First-principles data

At the DFT-r2SCAN level, Cl_S-doped wurtzite CdS (P63mc, 2.78% of S sites, 5.5×10²⁰ cm⁻³) (periodic impurity array (q = 0), undoped r2SCAN+rVV10 latt. params., w/o SOC) (remark: the same calculation in HSE06 missed its lab check) shows a Fermi level above the valence band edge of 2.557 eV, a rise of the absorption edge of 1.042 eV, an optical effective mass of the electrons of 0.379 m_e and a unscreened plasma energy of 1.42 eV. According to LAK on r2SCAN geometries, α-Ga2O3 (R-3c) with Ta on 6.25% of the Ga sites (2.6×10²¹ cm⁻³) (periodic array of neutral dopants, at the undoped r2SCAN lattice, no spin-orbit coupling) (remark: the same calculation in HSE06 missed its lab check; dopant states pin the Fermi level, so the carrier count is an estimate) has a Fermi level above the valence band edge of 4.802 eV. According to HSE06 on r2SCAN geometries, wurtzite CdS (P6₃mc) in which In replaces 6.25% of the Cd atoms, a dopant density of 1.2×10²¹ cm⁻³ (periodic impurity array (q = 0), undoped r2SCAN+rVV10 latt. params., w/o SOC) (remark: this method missed its lab check; the Fermi level is uncertain) has a Fermi level above the valence band edge of 3.228 eV and a rise of the absorption edge of 1.155 eV. According to LAK on r2SCAN geometries, arsenic-doped diamond (Fd-3m, 3.12% of C sites substituted, 5.5×10²¹ cm⁻³) (periodically repeated neutral dopants, lattice constants fixed at the undoped r2SCAN values, no SOC) (remark: the same calculation in HSE06 missed its lab check; the Fermi level is uncertain) has a Fermi level above the valence band edge of 4.952 eV. At the DFT-r2SCAN level, BP (space group F-43m) doped with Se to 2.7×10²¹ cm⁻³ (6.25% substitution of P) (periodically repeated neutral dopants, lattice constants fixed at the undoped r2SCAN values, no SOC) (remark: the same calculation in HSE06 missed its lab check) shows a Fermi level above the valence band edge of 1.844 eV, an optical effective mass of the electrons of 0.452 m_e and a unscreened plasma energy of 2.86 eV. At the DFT-r2SCAN level, BAs (space group F-43m) doped with Ge to 1.1×10²¹ cm⁻³ (3.12% substitution of B) (periodically repeated neutral dopants, lattice constants fixed at the undoped r2SCAN values, no SOC) (remark: the same calculation in HSE06 missed its lab check) shows a Fermi level above the valence band edge of 1.569 eV, an optical effective mass of the electrons of 0.370 m_e and a unscreened plasma energy of 2.06 eV. At the TASK on r2SCAN geometries level, In_Cd-doped wurtzite CdS (P63mc, 2.78% of Cd sites, 5.5×10²⁰ cm⁻³) (periodic impurity array (q = 0), undoped r2SCAN+rVV10 latt. params., w/o SOC) (remark: the same calculation in HSE06 missed its lab check) shows a Fermi level above the valence band edge of 3.381 eV and a rise of the absorption edge of 0.742 eV. According to HSE06 on r2SCAN geometries, BP (space group F-43m) doped with C to 2.7×10²¹ cm⁻³ (6.25% substitution of B) (periodically repeated neutral dopants, lattice constants fixed at the undoped r2SCAN values, no SOC) (remark: this method missed its lab check; the Fermi level is uncertain) has a Fermi level above the valence band edge of 2.308 eV. At the HSE06 on r2SCAN geometries level, P63mc ZnO containing 2.6×10²¹ cm⁻³ of Mo_Zn substitutional defects (6.25% of Zn sites) (neutral dopants in periodic images, cell of undoped host at r2SCAN, C_s, no SOC) (remark: this method missed its lab check; another form is close in energy, and other methods may prefer it; the Fermi level is uncertain) shows a Fermi level above the valence band edge of 3.989 eV and a rise of the absorption edge of 1.689 eV. At the DFT-r2SCAN level, MgZnO2 (Pmc21) with In replacing 12.5% of the Zn atoms, i.e. 2.6×10²¹ In atoms per cm³ (ordered alloy, neutral dopants in a periodic supercell, undoped r2SCAN lattice parameters, without SOC) (remark: the same calculation in HSE06 missed its lab check; the Fermi level is uncertain) shows a Fermi level above the valence band edge of 3.768 eV and a rise of the absorption edge of 1.137 eV. According to DFT-r2SCAN, Zn2SnO4 (P4122) with H at 1.5×10²¹ cm⁻³ on 3.12% of O sites (periodic dopant array (neutral), site among 3 Zn and 1 Sn, lattice not relaxed for doping (undoped r2SCAN), site symmetry 1, without SOC) (remark: the same calculation in HSE06 missed its lab check; the Fermi level is uncertain) has a Fermi level above the valence band edge of 3.358 eV and a rise of the absorption edge of 1.346 eV. According to LAK on r2SCAN geometries, MgZnO2 (Pmc21) with Ga replacing 6.25% of the Zn atoms, i.e. 1.3×10²¹ Ga atoms per cm³ (ordered alloy, neutral dopants in a periodic supercell, undoped r2SCAN lattice parameters, without SOC) (remark: the same calculation in HSE06 missed its lab check) has a Fermi level above the valence band edge of 3.863 eV, a rise of the absorption edge of 1.021 eV, an optical effective mass of the electrons of 0.504 m_e and a unscreened plasma energy of 1.90 eV.